Simulation summary

1. half-Heusler TaFeSb: DFT-r2SCAN formation enthalpy -0.2 eV atom⁻¹
2. NaAc$_3$Se$_4$ in Pm$\bar{3}$m: r2SCAN+rVV10 formation enthalpy -2.1 eV atom⁻¹
3. Ca$_2$Sb$_2$O$_7$ (calcium pyroantimonate) in Imma: r2SCAN+U formation enthalpy -2.5 eV atom⁻¹
4. Y$_6$UO$_{12}$ in R$\bar{3}$: DFT-HSE06 formation enthalpy -3.7 eV atom⁻¹
5. Cu$_2$Ta$_4$O$_{11}$ in C2/c: DFT-r2SCAN formation enthalpy -2.6 eV atom⁻¹
6. NdZrH4 in I41/amd: DFT-r2SCAN formation enthalpy -0.6 eV atom⁻¹
7. HfSb in Cmcm: DFT-r2SCAN formation enthalpy -0.6 eV atom⁻¹
8. Ag$_{10}$Si$_4$O$_{13}$ in P$\bar{1}$: DFT-r2SCAN formation enthalpy -1.4 eV atom⁻¹
9. Mg$_3$MoN$_4$ in Pmn2$_1$: r2SCANh formation enthalpy -1.0 eV atom⁻¹
10. LiHfGe$_2$ in P4/nmm: DFT-r2SCAN formation enthalpy -0.4 eV atom⁻¹
11. Li1 Ni1 O4 Sb1 in Imma: r2SCAN+U formation enthalpy -1.7 eV atom⁻¹
12. NdBiO$_2$Cl$_2$ in P4mm: DFT-r2SCAN formation enthalpy -2.4 eV atom⁻¹
13. Sr(N$_3$)$_2$ (strontium diazide) in Fddd: DFT-r2SCAN formation enthalpy -0.2 eV atom⁻¹; vs experimental value: formation enthalpy 8.8 kJ/mol (298 K)
14. K$_4$SnSe$_4$ in Pnma: r2SCAN+rVV10 formation enthalpy -1.2 eV atom⁻¹
15. MgZrN$_2$ in P3m1: DFT-HSE06 formation enthalpy -1.4 eV atom⁻¹
16. strontianite (strontium carbonate) in Pnma: DFT-r2SCAN formation enthalpy -2.5 eV atom⁻¹; vs experimental value: formation enthalpy -291.9 kcal/mol (strontianite, 298 K)